formula  symmetry  system  functional  minimum principal value of the onsite force-constant tensor Φii of the iron atom [eV/Å²]  Fe self-force constant in the principal direction of intermediate stiffness [eV/Å²]  on-site force constant of Fe along the stiffest direction [eV/Å²]
zinc-blende GeSi  F-43m  Fe on Si's site, ordered model, charge -2, 4 unpaired electrons  DFT-r2SCAN  10.3  10.9  10.9